DFT results

| Compound | Space group | System | Theory | Remark | Result |
|---|---|---|---|---|---|
| D022 VAl3 | I4/mmm | Pb substituting for Al (site 1 of 2), 1 in 27 | HSE06 | - | electronic DOS in a window of about ±0.4 eV centered on the Fermi energy 0.108 states/eV per atom |
| MoNb2TaS8 | P-6m2 | neutral point defect Nb_i, 48-atom supercell | LDA | - | electronic DOS in a window of about ±0.4 eV centered on the Fermi energy 0.370 states/eV per atom; total magnetic moment per cell 0.001 Bohr magnetons; largest single-site spin moment (m_max) 0.000 Bohr magnetons |
| Pt2TaSSe5 | P3m1 | neutral point defect V_Pt (next to 3 S and 3 Se), 36-atom supercell | r2SCAN+SOC | - | electronic DOS in a window of about ±0.4 eV centered on the Fermi energy 0.441 states/eV per atom |
| Rh3YP | I4mm | point defect Co_Rh (12-fold site), on 1 of 15 sublattice sites | r2SCAN | - | electronic DOS in a window of about ±0.4 eV centered on the Fermi energy 0.614 states/eV per atom |
| K2Sc2Bi2Se | I4/mmm | neutral Sc vacancy, 35-atom cell | HISS | doubtful: the cell, or its vacuum, may be too small for this result | electronic DOS in a window of about ±0.4 eV centered on the Fermi energy 0.241 states/eV per atom |
| GaAlFe6Si4 | P6/mmm | - | HSE06 | - | electronic DOS in a window of about ±0.4 eV centered on the Fermi energy 0.241 states/eV per atom; degree of spin polarisation around EF -24.59 %; largest single-site spin moment (m_max) 2.381 Bohr magnetons |
| Sn3Ti5O | P6_3/mcm | neutral point defect Sn_Ti (8-fold site), 36-atom supercell | r2SCAN+D3(BJ)-ATM | - | electronic DOS in a window of about ±0.4 eV centered on the Fermi energy 0.656 states/eV per atom |
| Cr | Im-3m | neutral point defect O_i, 32-atom supercell | r2SCAN | - | electronic DOS in a window of about ±0.4 eV centered on the Fermi energy 0.715 states/eV per atom |